- Al2Sc6Ba7O19 in #194: DFT-r2SCAN n-type DOS effective mass 1.2 mₑ, conduction-band effective DOS at 300 K 3.2e+19 cm⁻³, energy separation to the next conduction band 0.00 eV, hole effective mass m_p* 2.0 mₑ, valence-band density-of-states effective mass 2.1 mₑ, VB effective density of states at 300 K 7.6e+19 cm⁻³
- CdYTlCl6 in #163: r2SCAN+rVV10 n-type DOS effective mass 0.82 mₑ, conduction-band effective DOS at 300 K 1.9e+19 cm⁻³, energy separation to the next conduction band 0.07 eV, hole effective mass m_p* 1.4 mₑ, valence-band density-of-states effective mass 2.8 mₑ, VB effective density of states at 300 K 1.2e+20 cm⁻³
- cubic double perovskite NbCrSr2O6: r2SCAN+U n-type DOS effective mass 1.7 mₑ, conduction-band effective DOS at 300 K 5.7e+19 cm⁻³, spacing of the two lowest conduction bands in the spin channel of the CBM 0.47 eV, hole effective mass m_p* 2.5 mₑ, valence-band density-of-states effective mass 4.0 mₑ, VB effective density of states at 300 K 2e+20 cm⁻³
- CrBa2O4 in #11: r2SCAN+U n-type DOS effective mass 4.9 mₑ, conduction-band effective DOS at 300 K 2.7e+20 cm⁻³, spacing of the two lowest conduction bands in the spin channel of the CBM 0.16 eV, hole effective mass m_p* 10 mₑ, valence-band density-of-states effective mass 9.6 mₑ, VB effective density of states at 300 K 7.5e+20 cm⁻³
- PbK2S2 in #14: r2SCAN+rVV10 n-type DOS effective mass 0.88 mₑ, conduction-band effective DOS at 300 K 2.1e+19 cm⁻³, energy separation to the next conduction band 0.32 eV, hole effective mass m_p* 2.4 mₑ, valence-band density-of-states effective mass 2.1 mₑ, VB effective density of states at 300 K 7.9e+19 cm⁻³
- BiLi6P in #166: DFT-r2SCAN n-type DOS effective mass 0.85 mₑ, conduction-band effective DOS at 300 K 2e+19 cm⁻³, energy separation to the next conduction band 1.52 eV, hole effective mass m_p* 0.33 mₑ, valence-band density-of-states effective mass 0.97 mₑ, VB effective density of states at 300 K 2.4e+19 cm⁻³
- CrPrO4Cl in #12: DFT-r2SCAN n-type DOS effective mass 2.8 mₑ, conduction-band effective DOS at 300 K 1.1e+20 cm⁻³, energy separation to the next conduction band 0.07 eV, hole effective mass m_p* 1.7 mₑ, valence-band density-of-states effective mass 9.3 mₑ, VB effective density of states at 300 K 7.1e+20 cm⁻³
- RbDyC2O6 in #15: DFT-r2SCAN n-type DOS effective mass 1.3 mₑ, conduction-band effective DOS at 300 K 3.7e+19 cm⁻³, energy separation to the next conduction band 0.21 eV, hole effective mass m_p* 3.8 mₑ, valence-band density-of-states effective mass 5.4 mₑ, VB effective density of states at 300 K 3.1e+20 cm⁻³
- Fe2NiCl8 in #12: r2SCAN+U+rVV10 n-type DOS effective mass 13 mₑ, conduction-band effective DOS at 300 K 1.2e+21 cm⁻³, spacing of the two lowest conduction bands in the spin channel of the CBM 0.02 eV, hole effective mass m_p* 10 mₑ, valence-band density-of-states effective mass 8.8 mₑ, VB effective density of states at 300 K 6.6e+20 cm⁻³
- HfPbSi2O7 in #5: DFT-r2SCAN n-type DOS effective mass 1.3 mₑ, conduction-band effective DOS at 300 K 3.8e+19 cm⁻³, energy separation to the next conduction band 1.18 eV, hole effective mass m_p* 2.3 mₑ, valence-band density-of-states effective mass 4.5 mₑ, VB effective density of states at 300 K 2.4e+20 cm⁻³
- Zn2Ge3O8 in P4332: DFT-r2SCAN n-type DOS effective mass 0.29 mₑ, conduction-band effective DOS at 300 K 4e+18 cm⁻³, energy separation to the next conduction band 2.45 eV, hole effective mass m_p* 4.2 mₑ, valence-band density-of-states effective mass 13 mₑ, VB effective density of states at 300 K 1.1e+21 cm⁻³
- Co6O5F7 in P1: r2SCAN+U n-type DOS effective mass 2.2 mₑ, conduction-band effective DOS at 300 K 8.1e+19 cm⁻³, spacing of the two lowest conduction bands in the spin channel of the CBM 0.08 eV, energy distance to the bottom of the conduction band of opposite spin 0.04 eV, hole effective mass m_p* 4.9 mₑ, valence-band density-of-states effective mass 5.7 mₑ
- Cs3SbTe4 in #217: r2SCAN+rVV10 n-type DOS effective mass 0.54 mₑ, conduction-band effective DOS at 300 K 9.9e+18 cm⁻³, energy separation to the next conduction band 2.12 eV, hole effective mass m_p* 1.9 mₑ, valence-band density-of-states effective mass 3.8 mₑ, VB effective density of states at 300 K 1.9e+20 cm⁻³
- Cs2ZnZrS4 in Fddd: r2SCAN+rVV10 n-type DOS effective mass 2.3 mₑ, conduction-band effective DOS at 300 K 8.7e+19 cm⁻³, energy separation to the next conduction band 0.00 eV, hole effective mass m_p* 2.4 mₑ, valence-band density-of-states effective mass 3.8 mₑ, VB effective density of states at 300 K 1.8e+20 cm⁻³
- InAsO4 in I41/amd: DFT-r2SCAN n-type DOS effective mass 0.26 mₑ, conduction-band effective DOS at 300 K 3.3e+18 cm⁻³, energy separation to the next conduction band 2.83 eV, hole effective mass m_p* 4.3 mₑ, valence-band density-of-states effective mass 6.1 mₑ, VB effective density of states at 300 K 3.7e+20 cm⁻³
- Rb4Tb3NpS8 in R-3m: r2SCAN+rVV10 n-type DOS effective mass 0.58 mₑ, conduction-band effective DOS at 300 K 1.1e+19 cm⁻³, spacing of the two lowest conduction bands in the spin channel of the CBM 0.01 eV, energy distance to the bottom of the conduction band of opposite spin 0.13 eV, hole effective mass m_p* 2.1 mₑ, valence-band density-of-states effective mass 2.6 mₑ
- KCsIBr in #160: r2SCAN+rVV10 n-type DOS effective mass 0.37 mₑ, conduction-band effective DOS at 300 K 5.7e+18 cm⁻³, energy separation to the next conduction band 1.55 eV, hole effective mass m_p* 3.7 mₑ, valence-band density-of-states effective mass 5.8 mₑ, VB effective density of states at 300 K 3.5e+20 cm⁻³
- AlPS4 in #112: r2SCAN+rVV10 n-type DOS effective mass 1.3 mₑ, conduction-band effective DOS at 300 K 3.9e+19 cm⁻³, energy separation to the next conduction band 0.44 eV, hole effective mass m_p* 1.6 mₑ, valence-band density-of-states effective mass 1.5 mₑ, VB effective density of states at 300 K 4.6e+19 cm⁻³
- low-temperature GaLiSi2O6 clinopyroxene: DFT-r2SCAN n-type DOS effective mass 0.46 mₑ, conduction-band effective DOS at 300 K 7.8e+18 cm⁻³, energy separation to the next conduction band 1.76 eV, hole effective mass m_p* 7.2 mₑ, valence-band density-of-states effective mass 12 mₑ, VB effective density of states at 300 K 1e+21 cm⁻³
- Co3OF5 in Amm2: r2SCAN+U n-type DOS effective mass 12 mₑ, conduction-band effective DOS at 300 K 1e+21 cm⁻³, spacing of the two lowest conduction bands in the spin channel of the CBM 0.14 eV, energy distance to the bottom of the conduction band of opposite spin 2.19 eV, hole effective mass m_p* 14 mₑ, valence-band density-of-states effective mass 8.4 mₑ
- TaIrSr2O6 in #225: DFT-r2SCAN n-type DOS effective mass 3.9 mₑ, conduction-band effective DOS at 300 K 1.9e+20 cm⁻³, energy separation to the next conduction band 0.00 eV, hole effective mass m_p* 1.7 mₑ, valence-band density-of-states effective mass 11 mₑ, VB effective density of states at 300 K 8.6e+20 cm⁻³
- BaSr2SnS4 in Imma: r2SCAN+rVV10 n-type DOS effective mass 0.56 mₑ, conduction-band effective DOS at 300 K 1.1e+19 cm⁻³, energy separation to the next conduction band 0.06 eV, hole effective mass m_p* 1.1 mₑ, valence-band density-of-states effective mass 2.1 mₑ, VB effective density of states at 300 K 7.6e+19 cm⁻³
- MnNa6I2Br6 in #225: r2SCAN+U+rVV10 n-type DOS effective mass 0.35 mₑ, conduction-band effective DOS at 300 K 5.3e+18 cm⁻³, spacing of the two lowest conduction bands in the spin channel of the CBM 0.19 eV, hole effective mass m_p* 3.6 mₑ, valence-band density-of-states effective mass 3.8 mₑ, VB effective density of states at 300 K 1.9e+20 cm⁻³
- AlZnLa3S7 in #173: DFT-r2SCAN n-type DOS effective mass 2.3 mₑ, conduction-band effective DOS at 300 K 8.8e+19 cm⁻³, energy separation to the next conduction band 0.14 eV, hole effective mass m_p* 1.4 mₑ, valence-band density-of-states effective mass 2.0 mₑ, VB effective density of states at 300 K 7e+19 cm⁻³